Computed values

Formula, Method, Remark, Result
Cu(111) [Fm-3m]/Mg2SiO4(100) [Pnma] stack, r²SCAN+rVV10, this method failed a lab check: work of separation, work of separation (WoS) 0.856 J m⁻²
P-3m1 BaMg2Bi2(0001) on P63/mmc MoSe2(0001), r²SCAN+rVV10, -, work of separation (WoS) 0.406 J m⁻²; minimum distance across the interface d_min 2.89 Å; dipole-induced potential shift at the interface -0.121 eV